First-principles data

When an yttrium–tantalum defect pair (Y_Hf–Ta_Hf) in ferroelectric orthorhombic HfO2 (charge -1, spin 1/2, about C1 symmetry, nucleus: Hf with 7 O at 2.04 to 2.24 Å, 3.47 Å from the atom with the most spin) is calculated with HSE06 (remark: the electron may be partly the host's own), the integrated spin magnetization in the atom's Voronoi volume is 0.005 electrons and the atomic d spin population ρ_d (PAW sphere) is 0.004 electrons.